hydroxylated monoclinic ZrO2(-111) surface (4.5 bridging OH/nm²), O atom (bonded to Ru; accepting an H bond from O; one of 2 alike) of intact adsorbed RuO4, coverage 0.75 per nm²; PBEsol ΔSCF on r2SCAN+rVV10 geometries (remark: its lab check passed, but had no case like this; a bond of the surface opens; less sure, as electrons probably drifted into a level that the hole pulls down); O 1s XPS peak position on a binding-energy scale zeroed at the adsorbate-free surface's vacuum level and calibrated with one measured line: 535.78 eV; oxygen 1s core-electron binding energy shift (ΔCEBE) from the same level in the substrate: 0.95 eV
amorphous HfO2 surface with OH at an areal density of 6.7 nm⁻², surface O atom (bonded to 2 H and Hf; donating 2 H bonds to O; 1.4 Å below the adsorbate-free surface's top heavy atom) beside intact adsorbed CF3COOH, coverage 0.84 per nm²; PBEsol ΔSCF on r2SCAN+rVV10 geometries (remark: its lab check passed, but had no case like this; one small patch, and a learned potential made the glass; at best metastable, as a reacted form is lower; a bond of the surface opens); O 1s XPS peak position on a binding-energy scale zeroed at the adsorbate-free surface's vacuum level and calibrated with one measured line: 537.39 eV; oxygen 1s core-electron binding energy shift (ΔCEBE) from the same level in the substrate: 2.88 eV
(101) face of alpha-cristobalite SiO2 carrying 4.9 hydroxyls per square nanometre as single silanols, surface O atom (bonded to Si, and to Si of the adsorbate; 0.4 Å below the adsorbate-free surface's top heavy atom) beside the adsorbed product of the step O-H* + SiPh(OMe)3 → O-Si(OMe)3* + C6H6, coverage 0.61 per nm²; r2SCAN ΔSCF on r2SCAN+rVV10 geometries (remark: its lab check passed, but had no case like this; the product may have lower forms); O 1s XPS peak position on a binding-energy scale zeroed at the adsorbate-free surface's vacuum level and calibrated with one measured line: 538.20 eV; oxygen 1s core-electron binding energy shift (ΔCEBE) from the same level in the substrate: 0.23 eV; initial-state contribution to the O 1s core-level shift relative to the substrate peak: 0.20 eV; final-state term of ΔEB(O 1s) relative to the substrate peak: 0.03 eV
Ir(111) surface with a 1/4 ML (2×2) oxygen overlayer in fcc hollow sites, O atom (bonded to Mo) of intact adsorbed MoO2Cl2, coverage 0.98 per nm²; RPBE ΔSCF on r2SCAN+rVV10 geometries (remark: its lab check passed, but had no case like this; a bond of the surface opens); Fermi-referenced O 1s XPS binding energy calibrated to a single measured peak: 529.73 eV